Computed values

formula; symmetry; system; functional; remark; result
InPS3Se; P1; +3% strain applied along the [001] axis; r2SCAN meta-GGA; without LO-TO splitting; highest-frequency Γ mode without LO–TO splitting 539 cm^-1
RbNaMgO2; C2/c; -; r2SCAN meta-GGA; -; "lattice constant a 6.739 Å; lattice parameter b 10.09 Å; c 5.498 Å; ρ 3.460 g/cc; average nearest-neighbor distance 2.235 Å; lattice angle β of the conventional cell 122.2 degrees"
Be2Br3Cl; P1; -; rVV10; -; highest Gamma-point phonon wavenumber of the calculated cell 598.3 cm^-1
Ir3Mn; Pm-3m; -; MACE-MPA-0 (machine-learned potential); without LO-TO splitting; highest-frequency Γ mode without LO–TO splitting 179 cm^-1
CuAuCdGeS3Te; P1; at 2 GPa; HSE06 hybrid DFT; -; mean atomic volume 22.5 A^3/atom
SrZrO3; R3c; -; HSE06 hybrid DFT; -; calculated smallest direct gap 5.411 eV
ordered Ba0.25Sr0.75Te; P4/mmm; -; MACE-MPA-0 (machine-learned potential); -; formation enthalpy -1.76 eV atom⁻¹
Fe2WZr; P4/mmm; -; DFT (PBEsol); -; "DOS near EF (about ±0.2 eV) 0.869 states/eV per atom; average Fermi velocity 3.081 10⁵ m/s; spin polarization P close to the Fermi level 32.13 %; modulus of rigidity (Hill average) 55.96 GPa; modulus of elasticity (Hill average) 154.2 GPa; elastic constant C11 297.6 GPa"
Ti4ZnC2P; P-6m2; -; MACE-MPA-0 (machine-learned potential); -; mean atomic volume 13.1 A^3/atom
GaIr7; Fm-3m; -; OFR2; doubtful: it includes the strain energy of another functional's geometry; formation enthalpy -0.08 eV atom⁻¹
ordered Ge0.25Si0.75; P-4m2; applied [100]–[001] shear of +3%; PBEsol on HSE06 bands + spin-orbit coupling; doubtful; "one-third of the trace of the electron mobility tensor at room temperature 1673 cm² V⁻¹ s⁻¹; directionally averaged hole mobility at room temperature 2203 cm² V⁻¹ s⁻¹"
SiGe; I212121; -; PET-MAD-S 1.6 (machine-learned potential); -; "isotropic average of the lattice thermal conductivity tensor at room temperature 36.60 W/m-K; isotopically pure lattice thermal conductivity κ_pure at room temperature, averaged over x, y and z 40.86 W/m-K"